r2SCAN run on ZrSc3N3 (I-43m, No. 217), interstitial Se atom (Se_{i}) finished: change in the cell's net magnetic moment due to a single selenium interstitial = 0.00 μ_B